Simulation summary

Compound; System; Method; Remark; Result
HfO2 (amorphous); reaction Hf-O + H2O → Hf-OH + H-O of one molecule with one Hf-O bond, lowest of all such bonds tested; rev-vdW-DF2 on r²SCAN+rVV10 geometries; "barely checked against measurements; a learned potential made the glass; probably about 0.2 eV too low, to judge by coupled cluster on molecules; the search is unsure in glasses with a metal; the molecule may have easier ways to react; the attacked bond doesn't fully break"; relative TS energy ΔETS (w.r.t. the gas-phase reactant and guest-free glass) -0.88 eV
amorphous SiO2 with 4.1 OH per nm²; "reaction O-[C2H6ClSi]* + Hf(NMe2)4 → O-Hf(NMe2)3* + [C2H6ClSi]NMe2 (Hf(NMe2)4 = tetrakis(dimethylamido)hafnium) at a full inhibitor layer of dichlorodimethylsilane (bound by SiMe2Cl2 + H* → SiC2H6Cl* + HCl; 2.8 per nm²), 1.45 nm² cell"; HSE06-D3(BJ)//r²SCAN+rVV10; "not checked against measurements; an unconfirmed saddle; one patch of a glass that a learned potential made; the slab has a lower form"; "transition-state energy referenced to the reactants at infinite separation 2.10 eV; ETS − EIS, with the adsorbed state as initial state (IS) 2.85 eV"
amorphous Si3N4 surface with 4.3 NH2 nm⁻² and 4.3 NH nm⁻²; "reaction N-H* + HfCp(NMe2)3 → N-Hf(C5H5)(NMe2)2* + HNMe2 (HfCp(NMe2)3 = (cyclopentadienyl)tris(dimethylamido)hafnium) at a full inhibitor layer of CF3COOH (bound by CF3COOH + NH2* → C2O2F3* + NH3; 3.4 per nm²), less one molecule per cell,, A = 1.16 nm² per cell"; optB88-vdW//r²SCAN+rVV10; "not checked against measurements; an unconfirmed saddle; its edge-sharing tetrahedra may be unusually reactive; one patch of a glass that a learned potential made; the slab has a lower form"; "transition-state energy referenced to the reactants at infinite separation 0.20 eV; ETS − EIS, with the adsorbed state as initial state (IS) 1.52 eV; ETS(inhibited) − ETS(uninhibited), each at its best site 0.81 eV"
TiN(100) (clean surface); "reaction [C2H2N3]* + Ru(tmm)(CO)3 → [C2H2N3]Ru(tmm)(CO)2* + CO (Ru(tmm)(CO)3 = tricarbonyl(trimethylenemethane)ruthenium) at a full inhibitor layer of 1,2,4-triazole (bound by triazole → C2H2N3* + ½ H2; 5.6 per nm²), less one molecule per cell,, A = 1.78 nm² per cell"; r²SCAN+rVV10; "not checked against measurements; its electronic state is in doubt"; "transition-state energy referenced to the reactants at infinite separation 0.76 eV; ETS − EIS, with the adsorbed state as initial state (IS) 1.74 eV; energy change of reaction from isolated reactants to adsorbed products 0.28 eV; reaction energy between isolated reactants and isolated products 0.46 eV"
bare Ru(0001); "reaction SiH3(nBu) → C4H11Si* + H* (by C-H scission; SiH3(nBu) = butylsilane), 1.01 nm² cell"; RPBE//r²SCAN+rVV10; "r2SCAN+rVV10 missed its lab check on barriers; other bonds change too"; "transition-state energy referenced to the reactants at infinite separation -0.50 eV; largest Ea from a path minimum 0.54 eV"
clean (111) surface of copper; "reaction [C4H10O3P]* + Ru(dmbd)(CO)3 → [C4H10O3P]Ru(dmbd)(CO)2* + CO (Ru(dmbd)(CO)3 = tricarbonyl(2,3-dimethylbutadiene)ruthenium) at a full inhibitor layer of butylphosphonic acid (bound by BuPO3H2 → PC4H10O3* + ½ H2; 5.4 per nm²), A = 1.48 nm² per cell"; optB88-vdW//r²SCAN+rVV10; "not checked against measurements; from a constrained structure, not a true saddle"; "transition-state energy referenced to the reactants at infinite separation 5.01 eV; ETS − EIS, with the adsorbed state as initial state (IS) 5.60 eV"
clean (110) surface of molybdenum; "reaction SiH2(NEt2)2 → C8H21N2Si* + H* (by C-H scission; SiH2(NEt2)2 = bis(diethylamino)silane) at a full inhibitor layer of (dimethylamino)trimethylsilane (bound by SiMe3(NMe2) → SiC5H14N* + ½ H2; 2.0 per nm²), A = 1.54 nm² per cell"; optB88-vdW//r²SCAN+rVV10; "not checked against measurements; the inhibitors move aside, over an unknown barrier"; "transition-state energy referenced to the reactants at infinite separation 0.34 eV; ETS − EIS, with the adsorbed state as initial state (IS) 1.13 eV; ETS(inhibited) − ETS(uninhibited), each at its best site 2.77 eV; energy change of reaction from isolated reactants to adsorbed products -0.69 eV"
clean (110) surface of tungsten; "reaction Mo(CO)6 → Mo(CO)5* + CO* at a full inhibitor layer of trichloro(propyl)silane (bound by Si(nPr)Cl3 → SiC3H7* + 3 Cl*; 1.3 per nm²), less one molecule per cell,, A = 1.48 nm² per cell"; r²SCAN+rVV10; "not checked against measurements; from a constrained structure, not a true saddle"; "transition-state energy referenced to the reactants at infinite separation -6.01 eV; ETS(inhibited) − ETS(uninhibited), each at its best site -0.41 eV"
amorphous Al2O3 with 7.2 OH per nm²; "reaction O-[C4H12NSi]* + MoO2Cl2 → O-MoOCl2(O[C4H12NSi])* at a full inhibitor layer of bis(dimethylamino)dimethylsilane (bound by SiMe2(NMe2)2 + H* → SiC4H12N* + C2H7N; 1.8 per nm²), 1.11 nm² cell"; r²SCAN+rVV10; "not checked against measurements; one patch of a glass that a learned potential made; the slab has a lower form"; "transition-state energy referenced to the reactants at infinite separation 0.60 eV; ETS − EIS, with the adsorbed state as initial state (IS) 2.10 eV; energy change of reaction from isolated reactants to adsorbed products -1.02 eV"
Si32P4O74 supercell representing PSG with Si/P = 8; reaction P=O + HF → P(F)-OH of one molecule with one P=O bond, at one 1.46 Å bond picked as typical, with the attacked P bonded to 4 O, and the double bond's O to 1 P; rev-vdW-DF2 on r²SCAN+rVV10 geometries; "barely checked against measurements; the glass is a bond-switching model; probably about 0.2 eV too low, to judge by coupled cluster on molecules"; "relative TS energy ΔETS (w.r.t. the gas-phase reactant and guest-free glass) 0.62 eV; activation barrier ΔE‡ referenced to the molecule's most stable precursor state at the bond 1.09 eV"